Computed values

Formula  Case  Method  Remark  Result
gaseous N(OH)  name: hydroxonitrogen  binary-encounter-Bethe (BEB) theory on Hartree-Fock orbitals with an ωB97M-V threshold  not checked against measurements  total electron-impact ionization cross section Q_ion(12 eV) 0.0576 Å²; total electron-impact ionization cross section Q_ion(15 eV) 0.202 Å²; total electron-impact ionization cross section Q_ion(20 eV) 0.683 Å²; total electron-impact ionization cross section Q_ion(30 eV) 1.69 Å²; total electron-impact ionization cross section Q_ion(50 eV) 2.77 Å²; total electron-impact ionization cross section Q_ion(70 eV) 3.17 Å²
parallel-plate capacitor of wurtzite-type Al0.67Sc0.33N(0001) with both Ta(110) plates grounded  8 cation planes thick, ordered alloy with zigzag chains of the rarer cation, bcc Ta strained to fit the film, single domain, planes counted from the interface that the polarization points away from  r2SCAN+rVV10  not checked against measurements; the electrode is strained by up to 5.2%; an interface reacted  layer-resolved density of states at E_F for cation layer 7 0.011 per eV per cation; layer-resolved density of states at E_F for cation layer 8 0.055 per eV per cation
Ca and Hf co-doped wurtzite AlN (8.33% and 8.33% of cation sites, respectively)  (0001) film at -1% biaxial strain, one quasi-random Al40Ca4Hf4N48 cell  DFT-r2SCAN  not checked against measurements  open-circuit LA velocity along c, v_L^D 9.06 km/s
the Σ11 (77-1)/(-5-57)[1-10] asymmetric tilt grain boundary in fcc Ag  -  DFT-r2SCAN  not checked against measurements  bulk W_sep on the GB planes 2.06 J m⁻²
gas-phase EI fragmentation pathway WF5(OH) + e⁻ → [WF5]⁺ + OH + 2e⁻  -  ωB97M-V//ωB97X-D3(BJ)  not checked against measurements  thermodynamic energy threshold E_thr at 0 K 13.17 eV
HfO2 on Si(001)  O atom (bonded to 3 Hf at 2.04 to 2.12 Å; 2.7 Å from the defect's centre; 5.1 Å into the amorphous HfO2 from the interface) at an O vacancy (charge +2; 4.2 Å into the amorphous HfO2 from the interface) in a stack  DFT-HSE06  one small model of the interface; includes a wider rearrangement of the stack; atoms move off their sites; the defect has rebonded away from its first site; not converged with the cell's size  oxygen partial atomic charge (IAO scheme, ground state) -0.75 e
MnP-type NiSi(010) under a thin melt-quenched SiC layer  layer of 44 atoms per nm², mean of 2 samples, 114 Å² surface cell  PBEsol + Boltzmann transport  the same calculation in r2SCAN missed its lab check on pure metals; a learned potential made the layer  non-specularity 1 − p of electron scattering (0 if specular) 0.916; Δρ·d per surface, thick-film limit, averaged over current directions 19.92 μΩ cm nm; (ρ_film − ρ_0)·t/2 for a thick film with two identical surfaces, j ∥ [100] 15.91 μΩ cm nm; (ρ_film − ρ_0)·t/2 for a thick film with two identical surfaces, j ∥ [001] 23.94 μΩ cm nm
the gas-phase dissociative electron attachment e⁻ + LaBr → La + Br⁻  -  B2GP-PLYP-D3(BJ)//ωB97X-D3(BJ)  not checked against measurements; includes a large, rough spin-orbit shift; a ground state's spin is unsure; spin-contaminated; an atom's spin-orbit lowering may be too small  thermodynamic energy threshold E_thr at 0 K 1.37 eV
m-zirconium(IV) oxide  vacant zirconium site (Va_{Zr}), charge -3, spin 1/2, about C1 symmetry, nucleus: Zr with 7 O at 1.92 to 2.32 Å, 2.12 Å from the atom with the most spin  DFT-HSE06  this charge is never the stable one; the isotropic part lacks core polarization  ⁹¹Zr anisotropic hyperfine coupling constant b (A∥ = a + 2b) -1.40 MHz
one absorbed water molecule (undissociated or split into a hydroxyl pair) in an amorphous oxide with cation ratio In:Ga:Zn = 1:1:2  at a site beside a void where it rests at charge 0 as two hydroxyls, with O bonded to Zn at 1.92 Å, Zn at 2.08 Å, In at 2.35 Å, and O bonded to Ga at 1.83 Å, Zn at 1.97 Å  DFT-HSE06  a learned potential made the glass; not checked against measurements, and a related check on crystals missed; one site in one model  E(2 OH) − E(intact molecule) -0.94 eV
a-SiO2 with an OH site density of 4.1 sites/nm²  reaction O-[C3H9Si]* + WF6 → O-WF5* + [C3H9Si]F at a full inhibitor layer of (dimethylamino)trimethylsilane (bound by SiMe3(NMe2) + H* → SiC3H9* + C2H7N; 2.8 per nm²), less one molecule per cell,, 1.45 nm² cell  r2SCAN+rVV10  one patch of a glass that a learned potential made; the slab has a lower form  interatomic distance between the reacting silicon and fluorine atoms at the transition state 1.96 Å; interatomic distance between the reacting tungsten and oxygen atoms at the transition state 2.06 Å; interatomic distance between the reacting silicon and oxygen atoms at the transition state 2.10 Å; interatomic distance between the reacting tungsten and fluorine atoms at the transition state 2.00 Å
Gd-substituted GaN in the layered hexagonal phase, kept flat, with Gd at 16.7% cation-site occupancy  clamped to the wurtzite phase's (0001) plane at +3% biaxial strain, one quasi-random Ga40Gd8N48 cell  HSE06 on r2SCAN+rVV10 geometries  this method missed its lab check; 4f levels left out  calculated energy gap (counting any defect levels) 2.4 eV
substitutional Au on the Ta site in amorphous TaC  mean over sites  RPBE on r2SCAN geometries  not checked against measurements; a learned potential made the glass; some hops end in hardly any well; some hops differ from the host atom's; other atoms move most in some hops; some hops don't start from their lowest state; only 2 sites gave a value; sites were chosen for an easy hop of the host's atom  activation energy offset from tantalum self-diffusion by vacancy hopping (migration energy difference minus vacancy binding energy) -1.88 eV
Ir(111)-(2×2)-O (θ = 1/4, fcc sites)  O atom (in CO; bonded to C) of reacted Mo(CO)6 (split into C5MoO5 (on Ir and O) and CO (on Ir)), coverage 0.98 per nm²  PBEsol ΔSCF on r2SCAN+rVV10 geometries  its lab check passed, but had no case like this; other products may be lower  Fermi-referenced O 1s XPS binding energy calibrated to a single measured peak 530.37 eV
gas-phase reaction Sc(triaz)3 → Sc(triaz)2 + triaz  triaz: 1,3-diisopropyltriazenido  a collision-limit estimate on ωB97M(2)//PBE0-D3(BJ)  not checked against measurements; the functionals disagree widely  common logarithm of an upper bound on the high-pressure-limit rate constant in s⁻¹ at 200 °C -28.1; common logarithm of an upper bound on the high-pressure-limit rate constant in s⁻¹ at 300 °C -18.9; common logarithm of an upper bound on the high-pressure-limit rate constant in s⁻¹ at 400 °C -12.5
Si(C4H3O6)(OH)3²⁻ ion in water solution  trigonal bipyramidal, singlet, ligand bound by 1 alcohol O and 1 carboxyl O, protonated at alcohol O; ligand, in any protonation state: L-tartrate  ωB97M-V/SMD//B3LYP-D4 with 12 explicit outer waters  -  total IAO charge on the outer water molecules -0.51 e